1. aqueous [Ce(SO4)(OH)(H2O)6], dodecahedral, doublet, ligand bound by 1 sulfuryl O; ligand, in any protonation state: sulfate: B3LYP-D4/C-PCM with no outer waters bond length from Ce to the ligand's sulfuryl O 2.481 Å, bond length R(Ce–OH) 2.234 Å, distance from Ce to the nearest coordinated water oxygen 2.620 Å, Ce–H2O bond length (max) 2.717 Å